DFT results

According to r2SCAN+rVV10, the reaction O-H* + CoCp2 → O-Co(C5H5)* + CpH (CoCp2 = bis(cyclopentadienyl)cobalt) on amorphous SiO2 with 4.1 OH per nm² (1.45 nm² cell) (remark: its electronic state is in doubt; one patch of a glass that a learned potential made; other bonds change too; the slab has a lower form) has a newly formed Co-O bond length in the product of 1.85 angstrom.